r2SCAN+rVV10 run on a-HfO2 with an areal fluorine density of 6.7×10¹⁴ cm⁻², ligand transfer F* + Sn(acac)2 → acac* + SnF(acac), which hands acac to a top Hf atom (originally bonded to 5 F and 1 O), 1.19 nm² cell (remark: one patch of a glass that a learned potential made; the saddle may be that of another motion; the surface is metastable, as it has a lower form) finished: zero-point energy contribution to the activation energy from the adsorbed state = -0.01 eV, ΔZPE‡ (separated reactants → TS) = -0.01 eV
r2SCAN+rVV10 run on α-cristobalite SiO2(101) surface with 4.9 OCH3 groups per nm², etch step (*O)3Si(OCH3) + HF(g) + H2O(g) → (*O)3SiF + CH3OH(g) + H2O(g) (HF replacing OCH3, with H2O as the proton's relay), 1.63 nm² cell finished: zero-point contribution to the activation barrier measured from the adsorbed reactant = -0.03 eV, zero-point correction to the barrier measured from the separated reactants = 0.17 eV, ZPE contribution to E_coads of both molecules before reaction = 0.19 eV, zero-point energy correction to the reaction energy from separated reactants to separated products = 0.05 eV
r2SCAN+rVV10 run on otherwise H-covered Ge(001)-2×1, reaction AsCl3(g) → AsCl2* + Cl* (dissociative adsorption) at the two atoms of one dimer (bare Ge and bare Ge), 2.56 nm² cell finished: ZPE contribution to the surface reaction barrier E_a, referenced to the adsorbed reactant = -0.01 eV, difference in zero-point energy between the transition state and the separated reactants = 0.00 eV, ZPE shift of the initial-state adsorption energy (before reaction) = 0.01 eV, zero-point vibrational contribution to the energy of reaction, with the separated reactants as the zero of energy and the product as the final state = 0.03 eV
r2SCAN+rVV10 run on otherwise hydrogen-covered silicon (110) surface, reaction SiH2Cl2(g) → SiHCl2* + H* (dissociative adsorption) at two top atoms that face each other across a trough (bare Si and bare Si), 1.25 nm² cell finished: ZPE contribution to the surface reaction barrier E_a, referenced to the adsorbed reactant = -0.05 eV, difference in zero-point energy between the transition state and the separated reactants = -0.04 eV, ZPE shift of the initial-state adsorption energy (before reaction) = 0.00 eV, zero-point vibrational contribution to the energy of reaction, with the separated reactants as the zero of energy and the product as the final state = 0.03 eV